Task: estimate the r2SCAN meta-GGA result for Mg15Si (#187).
Answer: K0 42 GPa

Q: What does r2SCAN meta-GGA give for ZnCd2Te3 (#44)?
A: The K0 is 43 GPa.

Q: What does r2SCAN meta-GGA give for AlNi2CoSi5 (#15)?
A: The K0 is 174 GPa.

Q: What does r2SCAN+U give for WV7Sr16O32 (#123)?
A: The K0 is 133 GPa.

Q: What does r2SCAN meta-GGA give for MgBeSn2As4 (I-4)?
A: The K0 is 60 GPa.

Task: estimate the r2SCAN meta-GGA result for rubidium niobate (#12).
Answer: K0 73 GPa

Q: What does r2SCAN meta-GGA give for KSbO2 (#15)?
A: The K0 is 31 GPa.

Task: estimate the DFT-LDA result for AlB2-type niobium diboride.
Answer: K0 315 GPa

Task: estimate the r2SCAN+rVV10 result for GaCd3AgS5 (#1).
Answer: K0 65 GPa

Q: What does r2SCAN meta-GGA give for Ca2Pd2In (C2/c)?
A: The K0 is 64 GPa.

Q: What does r2SCAN meta-GGA give for AgSi23O48 (P1)?
A: The K0 is 37 GPa.

Task: estimate the r2SCAN+D4 result for MoTeSe (#62).
Answer: K0 39 GPa

Task: estimate the r2SCAN meta-GGA result for Cd2HgTe3 (#9).
Answer: K0 40 GPa

Task: estimate the r2SCAN+rVV10 result for PtICl (#2).
Answer: K0 16 GPa

Task: estimate the DFT (PBEsol) result for Sc2AsS (#166).
Answer: K0 99 GPa

Task: estimate the r2SCAN meta-GGA result for W3GaAl3Ge2 (C2).
Answer: K0 185 GPa

Q: What does r2SCAN meta-GGA give for Ba2ZnV2O8 (P21/c)?
A: The K0 is 66 GPa.

Q: What does r2SCAN+rVV10 give for Heusler FeCo2Ge?
A: The K0 is 218 GPa.

Q: What does r2SCAN meta-GGA give for thorium sesquisulfide (#62)?
A: The K0 is 99 GPa.

Q: What does r2SCAN meta-GGA give for Ru15LiB24 (#156)?
A: The K0 is 294 GPa.

Task: estimate the r2SCAN+rVV10 result for OsIn3 (P42/mnm).
Answer: K0 109 GPa

Q: What does r2SCAN meta-GGA give for Ni5PrB2 (#71)?
A: The K0 is 176 GPa.

Task: estimate the r2SCAN meta-GGA result for Sc3Te4 (#139).
Answer: K0 56 GPa

Task: estimate the r2SCAN+D4 result for Sb2S (#164).
Answer: K0 33 GPa